Calculated properties

| compound | space group | theory | effective mass of holes in the a direction [m0] | effective mass of holes in the c direction [m0] | hole eff. mass (b direction) [m0] |
|---|---|---|---|---|---|
| VAsO4 | Pnna | r²SCAN | 1.8 | 3.1 | 4.0 |